gallium arsenide (GaAs), nickel at an interstitial site (Ni$_{\mathrm{i}}$)
functional: r²SCAN
minimum Ni–As interatomic distance in charge state +1: 2.35 Å